Ba2CrS2Br2 (I4/mmm), transition: Néel by PBE force theorem, Monte Carlo -> T_N (magnetic force theorem) 166 K